Formula  Symmetry  Functional  Result
PaV2Si2C  P4/mmm  PBEsol  net magnetization 0.00 μB per atom
Sn3As2Te2S4  R-3m  r²SCAN+rVV10  elastic shear modulus 26 GPa; Young's modulus of elasticity 66 GPa